First-principles data

| Crystal | Space group | Method | ε′(633 nm) | Imaginary part of the dielectric function at 633 nm |
|---|---|---|---|---|
| Nb$_3$Mo$_2$Ru | P4/mmm, no. 123 | DFT-r2SCAN | -5.7 | 36 |
| Au3Bi5Sb | P31m | r2SCAN+rVV10 | -27 | 23 |